transition-state theory on rev-vdW-DF2//r²SCAN+rVV10 run on bare Pt(111), dimethylbis(methylcyclopentadienyl)hafnium adsorbed, 1.07 nm² cell (remark: this method missed its lab check on desorption; a lower, reacted state exists; its electronic state is in doubt) finished: Arrhenius E_des for intact molecular desorption at 250 °C = 1.66 eV, 150 °C rate constant for desorption as the intact molecule, as log10(k/s⁻¹) = 0.0, 250 °C rate constant for desorption as the intact molecule, as log10(k/s⁻¹) = 3.8, 350 °C rate constant for desorption as the intact molecule, as log10(k/s⁻¹) = 6.3, 450 °C rate constant for desorption as the intact molecule, as log10(k/s⁻¹) = 8.2
transition-state theory on r²SCAN+rVV10 run on SiOCH, modeled as methylated amorphous SiO2 with 2.8 Si-CH3 and 1.4 OH per nm², butanal adsorbed, simulation cell cross-section 1.45 nm² (remark: not checked against measurements; one patch of a glass that a learned potential made; the slab may have a lower form) finished: Arrhenius E_des for intact molecular desorption at 250 °C = 0.73 eV, log10 of the desorption prefactor of the molecularly adsorbed species in s⁻¹ at 250 °C = 17.4, 150 °C rate constant for desorption as the intact molecule, as log10(k/s⁻¹) = 8.7, 250 °C rate constant for desorption as the intact molecule, as log10(k/s⁻¹) = 10.3, 350 °C rate constant for desorption as the intact molecule, as log10(k/s⁻¹) = 11.5, 450 °C rate constant for desorption as the intact molecule, as log10(k/s⁻¹) = 12.2
transition-state theory on rev-vdW-DF2//r²SCAN+rVV10 run on clean (110) facet of Mo, HfCl4 adsorbed on a full inhibitor layer of aniline (bound by aniline → C6H6N* + ½ H2; 2.6 per nm²), simulation cell cross-section 1.54 nm² (remark: not checked against measurements; with estimated vibrations) finished: Arrhenius E_des for intact molecular desorption at 250 °C = 0.42 eV, 150 °C rate constant for desorption as the intact molecule, as log10(k/s⁻¹) = 12.0, 250 °C rate constant for desorption as the intact molecule, as log10(k/s⁻¹) = 13.0
transition-state theory on optB88-vdW//r²SCAN+rVV10 run on bare (001) face of TiSi2 in the C54 structure (Strukturbericht notation), MoO2Cl2 adsorbed on a full inhibitor layer of aniline (bound by aniline → C6H6N* + H*; 4.5 per nm²), less one molecule per cell,, simulation cell cross-section 1.57 nm² (remark: not checked against measurements; the slab has a lower form; with estimated vibrations) finished: Arrhenius E_des for intact molecular desorption at 400 °C = 1.14 eV, 250 °C rate constant for desorption as the intact molecule, as log10(k/s⁻¹) = 8.2, 400 °C rate constant for desorption as the intact molecule, as log10(k/s⁻¹) = 10.7, 550 °C rate constant for desorption as the intact molecule, as log10(k/s⁻¹) = 12.2
transition-state theory on optB88-vdW//r²SCAN+rVV10 run on hydroxylated m-ZrO2(-111) with 4.5 bridging OH/nm², trimethoxy(propyl)silane adsorbed, simulation cell cross-section 1.33 nm² (remark: not checked against measurements; includes a rearrangement of the surface) finished: Arrhenius E_des for intact molecular desorption at 250 °C = 1.93 eV, 150 °C rate constant for desorption as the intact molecule, as log10(k/s⁻¹) = 0.6, 250 °C rate constant for desorption as the intact molecule, as log10(k/s⁻¹) = 5.0, 350 °C rate constant for desorption as the intact molecule, as log10(k/s⁻¹) = 8.0, 450 °C rate constant for desorption as the intact molecule, as log10(k/s⁻¹) = 10.1
transition-state theory on optB88-vdW//r²SCAN+rVV10 run on a-Si3N4 with 4.3 NH2/nm² and 4.3 NH/nm², MoCl5 adsorbed on a full inhibitor layer of acetylacetone (enol) (bound by Hacac + NH2* → C5H7O2* + NH3; 3.4 per nm²), simulation cell cross-section 1.16 nm² (remark: not checked against measurements; one patch of a glass that a learned potential made; the slab has a lower form; with estimated vibrations) finished: Arrhenius E_des for intact molecular desorption at 400 °C = 1.50 eV, 250 °C rate constant for desorption as the intact molecule, as log10(k/s⁻¹) = 4.6, 400 °C rate constant for desorption as the intact molecule, as log10(k/s⁻¹) = 7.9, 550 °C rate constant for desorption as the intact molecule, as log10(k/s⁻¹) = 9.9
transition-state theory on optB88-vdW//r²SCAN+rVV10 run on clean (111) facet of Cu, methanethiol adsorbed, simulation cell cross-section 0.88 nm² (remark: not checked against measurements) finished: Arrhenius E_des for intact molecular desorption at 250 °C = 0.61 eV, 150 °C rate constant for desorption as the intact molecule, as log10(k/s⁻¹) = 8.7, 250 °C rate constant for desorption as the intact molecule, as log10(k/s⁻¹) = 10.1, 350 °C rate constant for desorption as the intact molecule, as log10(k/s⁻¹) = 11.0, 450 °C rate constant for desorption as the intact molecule, as log10(k/s⁻¹) = 11.7
transition-state theory on ωB97M-V//r²SCAN+rVV10 run on amorphous HfO2 surface with an OH density of 6.7 nm⁻², dimethylbis(methylcyclopentadienyl)hafnium adsorbed, simulation cell cross-section 1.19 nm² (remark: not checked against measurements; crowded by its periodic images; one patch of a glass that a learned potential made) finished: Arrhenius E_des for intact molecular desorption at 250 °C = 1.44 eV, 150 °C rate constant for desorption as the intact molecule, as log10(k/s⁻¹) = 0.9, 250 °C rate constant for desorption as the intact molecule, as log10(k/s⁻¹) = 4.2, 350 °C rate constant for desorption as the intact molecule, as log10(k/s⁻¹) = 6.4, 450 °C rate constant for desorption as the intact molecule, as log10(k/s⁻¹) = 8.0
transition-state theory on optB88-vdW//r²SCAN+rVV10 run on bare W(110), MoF6 adsorbed on a full inhibitor layer of bis(dimethylamino)dimethylsilane (bound by SiMe2(NMe2)2 → SiC4H12N* + C2H6N*; 1.3 per nm²), 1.48 nm² cell (remark: not checked against measurements; with estimated vibrations) finished: Arrhenius E_des for intact molecular desorption at 400 °C = 2.43 eV, 250 °C rate constant for desorption as the intact molecule, as log10(k/s⁻¹) = -6.9, 400 °C rate constant for desorption as the intact molecule, as log10(k/s⁻¹) = -1.6, 550 °C rate constant for desorption as the intact molecule, as log10(k/s⁻¹) = 1.7
transition-state theory on optB88-vdW//r²SCAN+rVV10 run on bare (100)-oriented Si surface reconstructed into a p(2×2) pattern of tilted dimers, Si2H6 adsorbed, simulation cell cross-section 1.18 nm² (remark: not checked against measurements) finished: Arrhenius E_des for intact molecular desorption at 250 °C = 0.59 eV, 150 °C rate constant for desorption as the intact molecule, as log10(k/s⁻¹) = 8.8, 250 °C rate constant for desorption as the intact molecule, as log10(k/s⁻¹) = 10.1, 350 °C rate constant for desorption as the intact molecule, as log10(k/s⁻¹) = 11.0, 450 °C rate constant for desorption as the intact molecule, as log10(k/s⁻¹) = 11.6
transition-state theory on ωB97M-V//r²SCAN+rVV10 run on amorphous Ta2O5 surface with an OH density of 4.7 nm⁻², dicarbonyl(cyclopentadienyl)(ethyl)ruthenium adsorbed, simulation cell cross-section 1.27 nm² (remark: not checked against measurements; one patch of a glass that a learned potential made; the slab has a lower form) finished: Arrhenius E_des for intact molecular desorption at 250 °C = 1.09 eV, 150 °C rate constant for desorption as the intact molecule, as log10(k/s⁻¹) = 5.4, 250 °C rate constant for desorption as the intact molecule, as log10(k/s⁻¹) = 7.9, 350 °C rate constant for desorption as the intact molecule, as log10(k/s⁻¹) = 9.5, 450 °C rate constant for desorption as the intact molecule, as log10(k/s⁻¹) = 10.7
transition-state theory on HSE06-D3(BJ)//r²SCAN+rVV10 run on amorphous Al2O3 surface with an OH density of 7.2 nm⁻², tricarbonyl(1,3-cyclohexadiene)ruthenium adsorbed, simulation cell cross-section 1.11 nm² (remark: not checked against measurements; one patch of a glass that a learned potential made; the slab has a lower form) finished: Arrhenius E_des for intact molecular desorption at 250 °C = 0.88 eV, 150 °C rate constant for desorption as the intact molecule, as log10(k/s⁻¹) = 7.8, 250 °C rate constant for desorption as the intact molecule, as log10(k/s⁻¹) = 9.9, 350 °C rate constant for desorption as the intact molecule, as log10(k/s⁻¹) = 11.2, 450 °C rate constant for desorption as the intact molecule, as log10(k/s⁻¹) = 12.2
transition-state theory on r²SCAN+rVV10 run on clean (0001) facet of Ru, tricarbonyl(trimethylenemethane)ruthenium adsorbed on a full inhibitor layer of thiophene (bound by thiophene → C4H4S*; 2.5 per nm²), less one molecule per cell,, simulation cell cross-section 1.57 nm² (remark: not checked against measurements; it binds more strongly between the inhibitors; with estimated vibrations) finished: Arrhenius E_des for intact molecular desorption at 250 °C = 0.73 eV, log10 of the desorption prefactor of the molecularly adsorbed species in s⁻¹ at 250 °C = 17.6, 150 °C rate constant for desorption as the intact molecule, as log10(k/s⁻¹) = 8.8, 250 °C rate constant for desorption as the intact molecule, as log10(k/s⁻¹) = 10.5, 350 °C rate constant for desorption as the intact molecule, as log10(k/s⁻¹) = 11.6
transition-state theory on rev-vdW-DF2//r²SCAN+rVV10 run on amorphous MoO3 with 4.1 OH/nm² (model of the native oxide on Mo), (benzene)(1,3-cyclohexadiene)ruthenium adsorbed, simulation cell cross-section 1.46 nm² (remark: not checked against measurements; one patch of a glass that a learned potential made) finished: Arrhenius E_des for intact molecular desorption at 250 °C = 1.28 eV, 150 °C rate constant for desorption as the intact molecule, as log10(k/s⁻¹) = 3.0, 250 °C rate constant for desorption as the intact molecule, as log10(k/s⁻¹) = 6.0, 350 °C rate constant for desorption as the intact molecule, as log10(k/s⁻¹) = 7.9, 450 °C rate constant for desorption as the intact molecule, as log10(k/s⁻¹) = 9.3
transition-state theory on optB88-vdW//r²SCAN+rVV10 run on clean TiN(100), MoF6 adsorbed on a full inhibitor layer of ethanol (bound by EtOH → C2H5O* + ½ H2; 6.7 per nm²), simulation cell cross-section 1.78 nm² (remark: not checked against measurements; each molecule is taken to wait as the bound ion; it binds more strongly between the inhibitors; its electronic state is in doubt; the adsorbed precursor is ionized, so this holds only at about one per cell; with estimated vibrations) finished: Arrhenius E_des for intact molecular desorption at 400 °C = 1.37 eV, 250 °C rate constant for desorption as the intact molecule, as log10(k/s⁻¹) = 2.1, 400 °C rate constant for desorption as the intact molecule, as log10(k/s⁻¹) = 5.1, 550 °C rate constant for desorption as the intact molecule, as log10(k/s⁻¹) = 6.9